DFT results

- MoZnCa2N4 (I-4, no. 82): r2SCAN with independent particles and HSE06's gap, at 589 nm birefringence at 589 nm, if that lies below the direct gap 0.020, refractive index at 589 nm, if that lies below the direct gap 2.53
- MoNbAgO6 (P2_1, no. 4): r2SCAN with independent particles and HSE06's gap, at 589 nm birefringence at 589 nm, if that lies below the direct gap 0.169, refractive index at 589 nm, if that lies below the direct gap 2.49